We ran RPBE on B diffusion along the coincidence-site-lattice interface between Rh(111) and Ti(0001) (near-coincidence match 16:13, rotated through 13.9°, Ti layer strained in plane by 1.6% and 1.6%) (remark: the same calculation in r2SCAN missed its lab check; an idealized interface; metastable, as the host can rebuild around the defect) and found that its energy penalty for substitutional occupancy by B relative to its most stable state there is 1.32 eV.
We ran HSE06 + one-dimensional multiphonon theory on N_{O}-V_{Ga} in beta-gallium(III) oxide (mean bond lengths 1.84 Å to the 4 O neighbours of the Ga site and 1.87 Å to the 3 Ga neighbours of the O site, net magnetization 1 μB at charge -1 and 0 μB at charge -2, metastable configuration of charge -1) (remark: one charge is never the lowest (negative U); the host also self-traps holes; from an extrapolated curve; near or past the s-wave limit, so it only shows fast capture; depends on where the coupling is taken; such values missed their lab check badly, and real capture can be far faster) and found that its σp (direct multiphonon, 300 K, q = -2) is 2.5e-14 cm², its σp (direct multiphonon, 150 K, q = -2) is 2.4e-14 cm², its σp (direct multiphonon, 450 K, q = -2) is 3.5e-14 cm², its direct multiphonon hole capture coefficient at room temperature for the defect in charge state -2 is 1.5e-07 cm³/s and its activation energy of the hole capture cross section near 300 K for charge state -2 is 0.01 eV.
When the reaction 1/2 Cl2(g) → Cl(surface) on Ir(100) slab, initially bare, with Cl surface coverage of 20.4 atoms per square nanometre (cell area 1.18 nm²) is calculated with rev-vdW-DF2//r2SCAN+rVV10 (remark: r2SCAN+rVV10 missed its lab check; a rebuilt layer, which a real surface needn't reach; r2SCAN+rVV10's magnetism here may be an artefact), the cumulative average reaction energy up to this coverage, starting from zero is -1.06 eV and the mean reaction energy between 13.6 nm⁻² and this coverage is -0.43 eV.
When F_{O}-La_{Hf} in monoclinic hafnia (#14) (charge +1, spin 1/2, on the O site with 3 Hf at a mean 2.08 Å, about C1 symmetry, nucleus: O with 1 O at 2.09 Å and 4 Hf at 2.21 to 2.46 Å, 2.09 Å from the atom with the most spin) is calculated with PBEsol on HSE06 geometries, the isotropic hyperfine interaction with the oxygen-17 nucleus is -51.2 MHz, the anisotropic ¹⁷O hyperfine coupling constant b (A∥ = a + 2b) is -61.4 MHz, the e²qQ/h for ¹⁷O is -5.61 MHz and the ∫(ρ↑ − ρ↓) dV over the atom's Voronoi cell is 0.390 electrons.
When the transition state for diffusion of F into the Al-terminated θ-CuAl2(001) surface (1.4 F atoms/nm², between its most stable site on the surface and that up to 2.15 Å deep) is calculated with rev-vdW-DF2, the largest shift in a host atom's position is 0.81 Å and the deformation energy E_def of the host lattice is 0.87 eV.
We ran LC-ωPBE-D3(BJ)/SMD//B3LYP-D4 on the reaction of the silicon oxynitride model cluster Si(OSiH3)(NH2)2-NHSiH3 with aqueous H2F3⁻ to break the Si–N bond (3 additional explicit water molecules, 1 M etchant, associative mechanism) (remark: this method missed its lab check) and found that its reactant-complex free energy at 25 °C, referenced to the free reactants is 14.5 kJ mol⁻¹, its ΔG_TS1 relative to the sum of the isolated reactants (Si–F bond making, T = 25 °C) is 31.0 kJ mol⁻¹, its Gibbs free energy of the first intermediate (adduct) relative to the separated reactants at 25 °C is -31.5 kJ mol⁻¹, its Gibbs free energy change from the isolated reactants to the second transition state (hydrogen transfer) at 25 °C is -21.3 kJ mol⁻¹, its G(INT2, adduct) − G(separated reactants) at 25 °C is -46.7 kJ mol⁻¹ and its Gibbs energy ΔG of transition state 3 (silicon–fluorine bond formation) at 25 °C with respect to the reactants at infinite separation is -7.1 kJ mol⁻¹.
We ran r2SCAN+rVV10 on rescaled r2SCAN geometries on the bound Cl–vacancy pair, with the vacancy on the Ta site, in tantalum mononitride (TaN) (#187) (Cl with 6 N and 7 Ta neighbors, incl. vacancy formation, μ_Cl from HCl with H2 released, μ_Ta from pure Ta) (remark: not checked against measurements) and found that its heat of solution without zero-point correction is 7.97 eV and its E_sol incl. r2SCAN ZPE is 7.97 eV.
We ran ωB97M-V/C-PCM//B3LYP-D4 on H2O2-mediated Nb–O bond scission in the Nb2O5 model cluster NbO(OH)2-ONbO(OH)2 in water without cleavage of the etchant's O–O bond (3 additional explicit waters, etchant concentration 1 mol L⁻¹, via initial coordination of the entering ligand to the metal, not the lowest route located) (remark: this method missed its lab check; the metal has fewer neighbors than in many solids, so may react far more easily than its film; the metal may hold too few waters; ωB97M-V's barriers on metals are below measured ones; forms with a further bridge, which can be much lower, were left out) and found that its Gibbs free energy barrier at 25 °C (largest rise from the reactants or any preceding minimum) is 63.0 kJ mol⁻¹.
We ran harmonic transition-state theory on rev-vdW-DF2 on the surface step Ir(CO)* → Ir* + CO* on the Al/Ir-terminated (110) facet of IrAl at 6.8 Al(CH3)/nm² precoverage (A = 1.02 nm²) (remark: this method missed its lab check on clean surfaces' barriers; the layer rearranges into a higher form than its reference, and a lower one may exist; the barrier may be too high, as the path starts above the reactants' lowest state) and found that its base-10 logarithm of the per-site reverse rate constant in s⁻¹ at 300 °C and unit coverages is 4.6.
When F_{N}-Mn_{Ga} in hexagonal gallium(III) nitride (charge -1, spin 5/2, about C1 symmetry, nucleus: Ga with 4 N at 1.91 to 1.97 Å, 3.15 Å from the atom with the most spin) is calculated with r2SCAN on HSE06 geometries (remark: the isotropic part lacks core polarization; in a test radical the isotropic part was over 25% off the all-electron value), the A_iso(⁶⁹Ga) is 10.4 MHz and the b(⁶⁹Ga) (axial hf term, A∥ = a + 2b) is 0.62 MHz.
We ran r2SCAN on HSE06 geometries on Sc_{Si}-Sc_{Si} in 4H-silicon carbide (4H, q = -1, S = 1/2, Si(k)–Si(k) sites, approx. C1 symmetry) and found that its summed spin population Σρ(C) is 0.86 electrons, its summed spin population Σρ(Sc) is 0.13 electrons and its summed spin population Σρ(Si) is 0.02 electrons.
When an F atom (bonded to Ti, and to Al of the surface; one of 3 alike) of intact adsorbed TiF4 on bare α-Al2O3(0001) (coverage 0.73 per nm²) is calculated with r2SCAN ΔSCF on r2SCAN+rVV10 geometries (remark: its lab check passed, but had no case like this; partly dissociated, with a bond stretched by over 18%), the F 1s BE (vs. E_vac of the adsorbate-free surface, one-point calibration to experiment) is 691.18 eV.